DFT results

| formula | method | adsorption energy E_ads of O at 1/4 monolayer [eV] | ΔE_ads(O, 1/4 → 1/2 ML) [eV] | adsorption energy of oxygen on increasing the coverage from 1/2 to 1 ML [eV] | O–surface stretching frequency at 1/4 ML [1/cm] |
|---|---|---|---|---|---|
| O/Ir(1 ML)/Rh/Ir(111) system | PET-MAD (a learned potential) | -2.96 | -2.30 | -0.892 | 509 |
| oxygen on Sr(111) | PET-MAD (a learned potential) | -6.63 | -6.38 | -5.99 | 231 |